{"formula": "amorphous InZnO_x (In/Zn = 2/1)", "case": "O atom (bonded to 3 In and 1 Zn; 3.40 Å from the defect) at interstitial H (charge -1; as H on metal; nearest metals Zn at 2.0 Å, In at 2.0 Å, Zn at 2.0 Å, Zn at 2.3 Å and Zn at 3.1 Å)", "xc": "r2SCAN", "remark": "such values missed their lab check; a learned potential made the glass; it may ionize in a larger cell; usually not the lowest form at this charge", "oxygen-17 quadrupolar coupling C_Q [MHz]": 3.66, "quadrupolar asymmetry parameter ηQ": 0.21}
{"formula": "amorphous GaZnO_x (Ga/Zn = 1/5)", "case": "O atom (bonded to 2 Ga and 1 Zn; 3.37 Å from the defect) at interstitial H (charge +1; as a hydroxyl; nearest metals Zn at 2.4 Å, Zn at 2.6 Å, Zn at 3.1 Å, Ga at 3.1 Å and Zn at 3.1 Å)", "xc": "HSE06 on r²SCAN geometries", "remark": "such values missed their lab check; a learned potential made the glass", "oxygen-17 quadrupolar coupling C_Q [MHz]": 5.49}
{"formula": "a-InGaZnO (In:Ga:Zn = 2:3:1)", "case": "O atom (bonded to 2 Ga; to 1 In and 2 Ga without the defect; 1.41 Å from the defect) at interstitial H (charge -1; as a hydroxyl; nearest metals Ga at 2.4 Å, Ga at 2.5 Å, In at 2.6 Å, Ga at 2.8 Å and In at 3.2 Å)", "xc": "r2SCAN", "remark": "such values missed their lab check; a learned potential made the glass; the structure isn't a minimum in HSE06; metals trap two of the electrons, and in HSE06 such forms are almost never as stable as charge +1", "oxygen-17 quadrupolar coupling C_Q [MHz]": -4.03, "quadrupolar asymmetry parameter ηQ": 0.81}
{"formula": "amorphous InZnO_x (In/Zn = 1/2)", "case": "O atom (bonded to 2 In and 2 Zn at 1.90 to 2.32 Å), pristine structure from quench run 7", "xc": "r2SCAN", "remark": "such values missed their lab check; a learned potential made the glass", "oxygen-17 quadrupolar coupling C_Q [MHz]": -3.48, "quadrupolar asymmetry parameter ηQ": 0.52}
{"formula": "a-InGaZnO (In:Ga:Zn = 1:4:1)", "case": "O atom (bonded to 2 In and 2 Ga; 3.91 Å from the defect) at interstitial H (charge +1; as a hydroxyl; nearest metals Ga at 2.3 Å, Ga at 2.4 Å, Ga at 2.7 Å, Ga at 3.0 Å and Ga at 3.0 Å)", "xc": "r2SCAN", "remark": "such values missed their lab check; a learned potential made the glass", "oxygen-17 quadrupolar coupling C_Q [MHz]": 4.09, "quadrupolar asymmetry parameter ηQ": 0.29}
{"formula": "amorphous InGaO_x (In/Ga = 1/1)", "case": "O atom (bonded to 2 In and 1 Ga; 3.47 Å from the defect) at interstitial H (charge +1; as a hydroxyl; nearest metals In at 2.5 Å, Ga at 2.5 Å, Ga at 2.7 Å, Ga at 3.1 Å and Ga at 3.1 Å)", "xc": "HSE06 on r²SCAN geometries", "remark": "such values missed their lab check; a learned potential made the glass; includes a lasting rearrangement of the glass", "oxygen-17 quadrupolar coupling C_Q [MHz]": 5.20}
{"formula": "amorphous InGaO_x (In/Ga = 2/1)", "case": "O atom (of a hydroxyl; neighbours In at 2.10 Å (which has 6 O), In at 2.12 Å (6 O); H at 0.982 Å; 0.98 Å from the defect) at interstitial H (charge +1; as a hydroxyl; nearest metals In at 2.5 Å, In at 2.5 Å, In at 2.6 Å, In at 2.9 Å and Ga at 3.0 Å)", "xc": "LAK on r²SCAN geometries", "remark": "such values missed their lab check; a learned potential made the glass; the sign means little, as η is near 1", "oxygen-17 quadrupolar coupling C_Q [MHz]": -5.29, "quadrupolar asymmetry parameter ηQ": 0.71}
{"formula": "amorphous InZnO_x (In/Zn = 1/1)", "case": "O atom (bonded to 4 Zn at 1.91 to 2.09 Å), pristine structure from quench run 7", "xc": "r2SCAN", "remark": "such values missed their lab check; a learned potential made the glass; the sign means little, as η is near 1", "oxygen-17 quadrupolar coupling C_Q [MHz]": -2.15, "quadrupolar asymmetry parameter ηQ": 0.93}
{"formula": "amorphous InZnO_x (In/Zn = 5/1)", "case": "O atom (bonded to 2 In and 2 Zn at 1.98 to 2.40 Å), pristine structure from quench run 7", "xc": "HSE06 on r²SCAN geometries", "remark": "such values missed their lab check; a learned potential made the glass; the sign means little, as η is near 1", "oxygen-17 quadrupolar coupling C_Q [MHz]": 2.42}
{"formula": "a-InGaZnO (In:Ga:Zn = 10:1:1)", "case": "O atom (bonded to 3 In and 1 Ga; 2.88 Å from the defect) at an O vacancy with one H 3.6 Å away (charge -1; as H on metal; the missing O was bonded to 3 In and 1 Zn; the metals nearest to the vacant site are In at 1.7 Å, In at 2.0 Å, In at 2.3 Å, In at 3.5 Å and In at 3.9 Å)", "xc": "HSE06 on r²SCAN geometries", "remark": "such values missed their lab check; a learned potential made the glass; it may ionize in a larger cell; metals trap two of the electrons, and in HSE06 such forms are almost never as stable as charge +1", "oxygen-17 quadrupolar coupling C_Q [MHz]": -3.38}
{"formula": "a-InGaZnO (In:Ga:Zn = 3:1:1)", "case": "O atom (bonded to 1 In, 1 Ga and 2 Zn; 2.94 Å from the defect) at interstitial H (charge -1; as H on metal; nearest metals In at 1.9 Å, In at 2.2 Å, Ga at 2.8 Å, Zn at 2.9 Å and In at 2.9 Å)", "xc": "r2SCAN", "remark": "such values missed their lab check; a learned potential made the glass; usually not the lowest form at this charge", "oxygen-17 quadrupolar coupling C_Q [MHz]": 1.38, "quadrupolar asymmetry parameter ηQ": 0.84}
{"formula": "amorphous GaZnO_x (Ga/Zn = 2/1)", "case": "O atom (bonded to 2 Ga and 2 Zn at 1.88 to 2.37 Å), pristine structure from quench run 5", "xc": "r2SCAN", "remark": "such values missed their lab check; a learned potential made the glass", "oxygen-17 quadrupolar coupling C_Q [MHz]": 5.92, "quadrupolar asymmetry parameter ηQ": 0.50}
{"formula": "amorphous GaZnO_x (Ga/Zn = 5/1)", "case": "O atom (bonded to 3 Ga at 1.87 to 2.19 Å), pristine structure from quench run 8", "xc": "r2SCAN", "remark": "such values missed their lab check; a learned potential made the glass", "oxygen-17 quadrupolar coupling C_Q [MHz]": 4.30, "quadrupolar asymmetry parameter ηQ": 0.81}
{"formula": "amorphous In-Ga-Zn oxide (In:Ga:Zn = 2:1:3)", "case": "O atom (bonded to 3 In and 1 Zn; 3.91 Å from the defect) at interstitial H (charge -1; as H on metal; nearest metals Zn at 1.6 Å, In at 1.9 Å, In at 3.1 Å, In at 3.3 Å and Zn at 3.5 Å)", "xc": "LAK on r²SCAN geometries", "remark": "such values missed their lab check; a learned potential made the glass; usually not the lowest form at this charge", "oxygen-17 quadrupolar coupling C_Q [MHz]": 2.16}
{"formula": "amorphous InGaO_x (In/Ga = 1/2)", "case": "O atom (bonded to 2 In and 2 Ga; 3.86 Å from the defect) at an O vacancy (charge +2; the missing O was bonded to 1 In and 2 Ga; nearest metals Ga at 1.7 Å, Ga at 2.0 Å, In at 2.5 Å, Ga at 3.0 Å and Ga at 3.0 Å)", "xc": "LAK on r²SCAN geometries", "remark": "such values missed their lab check; a learned potential made the glass; the sign means little, as η is near 1", "oxygen-17 quadrupolar coupling C_Q [MHz]": 3.27}
{"formula": "a-InGaZnO (In:Ga:Zn = 5:1:3)", "case": "O atom (bonded to 2 In and 2 Zn; 2.43 Å from the defect) at interstitial H (charge +1; as a hydroxyl; nearest metals Zn at 2.4 Å, Ga at 2.4 Å, In at 2.4 Å, In at 2.5 Å and Zn at 2.6 Å)", "xc": "LAK on r²SCAN geometries", "remark": "such values missed their lab check; a learned potential made the glass", "oxygen-17 quadrupolar coupling C_Q [MHz]": 5.03}
{"formula": "amorphous InZnO_x (In/Zn = 1/5)", "case": "O atom (bonded to 1 In and 4 Zn at 2.01 to 2.31 Å), pristine structure from quench run 5", "xc": "r2SCAN", "remark": "such values missed their lab check; a learned potential made the glass", "oxygen-17 quadrupolar coupling C_Q [MHz]": 2.44, "quadrupolar asymmetry parameter ηQ": 0.79}
{"formula": "amorphous Ga-Zn oxide (Ga:Zn = 1:2)", "case": "O atom (bonded to 2 Ga and 1 Zn; to 2 Ga and 2 Zn without the defect; 3.88 Å from the defect) at an O vacancy (charge 0; the missing O was bonded to 4 Zn; nearest metals Zn at 1.5 Å, Zn at 1.6 Å, Zn at 1.9 Å, Zn at 2.2 Å and Zn at 3.1 Å)", "xc": "LAK on r²SCAN geometries", "remark": "such values missed their lab check; a learned potential made the glass", "oxygen-17 quadrupolar coupling C_Q [MHz]": -3.71}
{"formula": "a-InGaZnO (In:Ga:Zn = 4:1:1)", "case": "O atom (bonded to 4 In; 3.46 Å from the defect) at interstitial H (charge +1; as a hydroxyl; nearest metals In at 2.4 Å, In at 2.6 Å, In at 2.7 Å, Ga at 2.8 Å and Ga at 2.8 Å)", "xc": "LAK on r²SCAN geometries", "remark": "such values missed their lab check; a learned potential made the glass; includes a lasting rearrangement of the glass", "oxygen-17 quadrupolar coupling C_Q [MHz]": -1.64}
{"formula": "amorphous InGaO_x (In/Ga = 1/5)", "case": "O atom (bonded to 2 In and 2 Ga; to 1 In and 2 Ga without the defect; 3.22 Å from the defect) at an O vacancy holding one H (charge -1; as H on metal; the missing O was bonded to 1 In and 2 Ga; nearest metals Ga at 1.8 Å, In at 2.1 Å, Ga at 2.1 Å, Ga at 3.4 Å and Ga at 3.6 Å)", "xc": "HSE06 on r²SCAN geometries", "remark": "such values missed their lab check; a learned potential made the glass; metals trap two of the electrons, and in HSE06 such forms are almost never as stable as charge +1", "oxygen-17 quadrupolar coupling C_Q [MHz]": -3.83}
{"formula": "a-InGaZnO (In:Ga:Zn = 2:1:2)", "case": "O atom (bonded to 2 In and 1 Ga; 3.82 Å from the defect) at interstitial H (charge -1; as H on metal; nearest metals Ga at 1.7 Å, In at 1.8 Å, Zn at 3.0 Å, In at 3.0 Å and Zn at 3.1 Å)", "xc": "HSE06 on r²SCAN geometries", "remark": "such values missed their lab check; a learned potential made the glass; usually not the lowest form at this charge; includes a lasting rearrangement of the glass", "oxygen-17 quadrupolar coupling C_Q [MHz]": 5.27}
{"formula": "amorphous InGaZnO4 cooled from the melt at 3 K/ps", "case": "O atom (bonded to 2 In and 1 Ga; 3.26 Å from the defect) at interstitial H (charge -1; as H on metal; nearest metals In at 1.8 Å, Zn at 2.5 Å, Ga at 2.9 Å, In at 3.1 Å and Ga at 3.1 Å)", "xc": "LAK on r²SCAN geometries", "remark": "such values missed their lab check; a learned potential made the glass; usually not the lowest form at this charge; includes a lasting rearrangement of the glass", "oxygen-17 quadrupolar coupling C_Q [MHz]": 4.67}
{"formula": "amorphous InGaO_x (In/Ga = 3/1)", "case": "O atom (bonded to 3 In and 1 Ga; 2.45 Å from the defect) at an O vacancy (charge +2; the missing O was bonded to 2 In and 2 Ga; nearest metals Ga at 2.0 Å, Ga at 2.1 Å, In at 2.6 Å, In at 2.7 Å and In at 3.6 Å)", "xc": "r2SCAN", "remark": "such values missed their lab check; a learned potential made the glass", "oxygen-17 quadrupolar coupling C_Q [MHz]": 2.89, "quadrupolar asymmetry parameter ηQ": 0.73}
{"formula": "amorphous InZnO_x (In/Zn = 1/3)", "case": "O atom (bonded to 1 In and 2 Zn; to 2 In and 1 Zn without the defect; 3.67 Å from the defect) at interstitial H (charge -1; as a hydroxyl; nearest metals In at 2.5 Å, Zn at 2.5 Å, Zn at 2.6 Å, Zn at 2.6 Å and Zn at 2.7 Å)", "xc": "r2SCAN", "remark": "such values missed their lab check; a learned potential made the glass; it may ionize in a larger cell; metals trap two of the electrons, and in HSE06 such forms are almost never as stable as charge +1; includes a lasting rearrangement of the glass", "oxygen-17 quadrupolar coupling C_Q [MHz]": -4.94, "quadrupolar asymmetry parameter ηQ": 0.81}
{"formula": "amorphous In-Ga-Zn oxide (In:Ga:Zn = 5:1:6)", "case": "O atom (bonded to 1 In and 2 Zn; 3.06 Å from the defect) at an O vacancy with one H 2.7 Å away (charge -1; as H on metal; the missing O was bonded to 1 In, 1 Ga and 1 Zn; the metals nearest to the vacant site are Ga at 1.6 Å, Zn at 1.7 Å, In at 2.3 Å, Zn at 3.2 Å and Zn at 3.7 Å)", "xc": "LAK on r²SCAN geometries", "remark": "such values missed their lab check; a learned potential made the glass; it may ionize in a larger cell; metals trap two of the electrons, and in HSE06 such forms are almost never as stable as charge +1", "oxygen-17 quadrupolar coupling C_Q [MHz]": -2.47}
{"formula": "a-InGaZnO (In:Ga:Zn = 1:1:4)", "case": "O atom (bonded to 1 Ga and 2 Zn at 1.83 to 1.98 Å), pristine structure from quench run 6", "xc": "HSE06 on r²SCAN geometries", "remark": "such values missed their lab check; a learned potential made the glass", "oxygen-17 quadrupolar coupling C_Q [MHz]": 4.96}
{"formula": "amorphous In-Ga-Zn oxide (In:Ga:Zn = 1:1:2)", "case": "O atom (bonded to 1 In, 1 Ga and 1 Zn; 3.61 Å from the defect) at an O vacancy (charge +2; the missing O was bonded to 4 Zn; nearest metals Zn at 1.9 Å, Zn at 2.2 Å, Zn at 2.4 Å, Zn at 2.7 Å and Zn at 2.9 Å)", "xc": "HSE06 on r²SCAN geometries", "remark": "such values missed their lab check; a learned potential made the glass", "oxygen-17 quadrupolar coupling C_Q [MHz]": 6.10}
{"formula": "a-InGaZnO (In:Ga:Zn = 2:1:1)", "case": "O atom (bonded to 1 In and 2 Ga; 3.80 Å from the defect) at an O vacancy with one H 3.7 Å away (charge -1; as H on metal; the missing O was bonded to 1 In, 1 Ga and 1 Zn; the metals nearest to the vacant site are In at 2.2 Å, In at 2.6 Å, Ga at 3.3 Å, Zn at 3.6 Å and Ga at 3.8 Å)", "xc": "HSE06 on r²SCAN geometries", "remark": "such values missed their lab check; a learned potential made the glass; it may ionize in a larger cell; metals trap two of the electrons, and in HSE06 such forms are almost never as stable as charge +1; includes a lasting rearrangement of the glass", "oxygen-17 quadrupolar coupling C_Q [MHz]": 6.05}
{"formula": "amorphous In-Ga-Zn oxide (In:Ga:Zn = 1:2:1)", "case": "O atom (bonded to 1 In, 1 Ga and 1 Zn; 2.05 Å from the defect) at interstitial H (charge +1; as a hydroxyl; nearest metals Ga at 2.5 Å, Zn at 2.5 Å, Zn at 2.6 Å, In at 2.8 Å and Ga at 3.0 Å)", "xc": "HSE06 on r²SCAN geometries", "remark": "such values missed their lab check; a learned potential made the glass; the sign means little, as η is near 1", "oxygen-17 quadrupolar coupling C_Q [MHz]": 5.07}
{"formula": "a-InGaZnO (In:Ga:Zn = 3:2:1)", "case": "O atom (bonded to 3 In; 3.72 Å from the defect) at interstitial H (charge -1; as H on metal; nearest metals In at 1.8 Å, Ga at 2.5 Å, Zn at 2.7 Å, In at 3.0 Å and Ga at 3.1 Å)", "xc": "LAK on r²SCAN geometries", "remark": "such values missed their lab check; a learned potential made the glass; usually not the lowest form at this charge", "oxygen-17 quadrupolar coupling C_Q [MHz]": 2.89}
{"formula": "amorphous Ga2O3", "case": "O atom (bonded to 3 Ga; 2.91 Å from the defect) at an O vacancy (charge +2; the missing O was bonded to 3 Ga; nearest metals Ga at 1.8 Å, Ga at 2.1 Å, Ga at 2.4 Å, Ga at 2.8 Å and Ga at 3.3 Å)", "xc": "LAK on r²SCAN geometries", "remark": "such values missed their lab check; a learned potential made the glass; the structure isn't a minimum in HSE06; includes a lasting rearrangement of the glass", "oxygen-17 quadrupolar coupling C_Q [MHz]": 5.06}